{"compound": "NbCr₄MoC₆", "space_group": "P6̄m2, #187", "method": "PET-OMat-S (machine-learned potential)", "bulk elastic modulus [GPa]": 333}
{"compound": "NaAg₇O₄", "space_group": "R3̄m, #166", "method": "GGA-PBEsol", "formation energy from the elements [eV/atom]": -0.23}
{"compound": "Hf₂Si₂PI", "space_group": "P4mm, #99", "system": "uniaxially strained by -2% along [001]", "method": "SevenNet-0 (machine-learned potential)", "remark": "doubtful: it relaxed to a cell whose proportions differ from the given one's by over 8%", "strain energy per atom [meV atom⁻¹]": 0.713, "σ (uniaxial, tension positive) [GPa]": -0.588}
{"compound": "In2PSb", "space_group": "P-4m2", "method": "GGA-PBEsol", "bulk elastic modulus [GPa]": 52}